Calculated properties

Compound & Space group & System & Method & Substitution energy E$_{sub}$ [eV] \\
\hline
lutetium tantalate (LuTaO$_4$) & P2/c, monoclinic & point defect $\mathrm{Sc_{Lu}}$, sublattice concentration 1/4 & PET-OMat-S (machine-learned potential) & 0.70 \\